Calculated properties

the ionizing collision of an electron with a free GeHI₃ molecule producing GeI₃ + H⁺ + 2e was studied in ωB97M-V//ωB97X-D3(BJ) (remark: not checked against measurements), where its thermochemical threshold energy at 0 K equals 16.40 eV.
Within r2SCAN+rVV10, a free-standing (110) film of 16 cation layers cut from zinc blende (F-43m) AlN (indexed on a 4.4 × 4.4 × 4.4 Å cell, bare) (remark: not checked against measurements) is found to have a spacing between cation layers 1 and 2 (counted from the surface, mean of both faces) of 1.303 Å, a spacing between cation layers 2 and 3 (counted from the surface, mean of both faces) of 1.603 Å, a spacing between cation layers 3 and 4 (counted from the surface, mean of both faces) of 1.526 Å, a spacing between cation layers 4 and 5 (counted from the surface, mean of both faces) of 1.548 Å, a spacing between cation layers 5 and 6 (counted from the surface, mean of both faces) of 1.541 Å and a spacing between cation layers 6 and 7 (counted from the surface, mean of both faces) of 1.543 Å.